Calculated properties

With optPBE-vdW, we obtain for MnCaSe2 (R-3m) (remark: not the ground state) an E_f of -1.22 eV atom⁻¹.
Calculations on SnCu (R-3m) with vdW-DF-cx yield an E_f of 0.10 eV atom⁻¹.